Computed values

We ran rev-vdW-DF2 on trigonal Hf1 Mo1 S2 Te2 (space group P3m1) (ε$_{biax}$ = -1.6% in the (0001) plane) and found that its lattice strain Δd/d$_{0}$ of the (0001) planes is 1.113 %.

We ran PBEsol on rhombohedral Ge2 Mg1 O6 Zn1 (space group R3) (ε$_{biax}$ = +2% in the (0001) plane) and found that its lattice strain Δd/d$_{0}$ of the (0001) planes is -1.259 %.

When ferroelectric lithium niobate (space group R3c) (ε$_{biax}$ = -3% in the (0001) plane) is calculated with LDA, the lattice strain Δd/d$_{0}$ of the (0001) planes is 2.016 %.

We ran rev-vdW-DF2 on GeBiSbTe4 (space group R3m) (+1% biaxial strain in the (0001) plane) and found that its lattice strain Δd/d$_{0}$ of the (0001) planes is -1.113 %.

We ran PBE on rhombohedral CrVO$_{3}$ (chromium vanadium oxide) (space group R32) (ε$_{biax}$ = +1% in the (0001) plane) and found that its lattice strain Δd/d$_{0}$ of the (0001) planes is -1.031 %.

When trigonal Mg6 S3 Se1 Te2 (space group P31m) (ε$_{biax}$ = -0.5% in the (0001) plane) is calculated with PBE, the lattice strain Δd/d$_{0}$ of the (0001) planes is 0.444 %.

We ran PBEsol on rhombohedral As2 In4 P1 Sb1 (space group R3m) (ε$_{biax}$ = +1% in the (0001) plane) and found that its lattice strain Δd/d$_{0}$ of the (0001) planes is -0.622 %.

We ran PBE on MgCdZn2O4 (space group P3m1) (-1% biaxial strain in the (0001) plane) and found that its lattice strain Δd/d$_{0}$ of the (0001) planes is 0.842 %.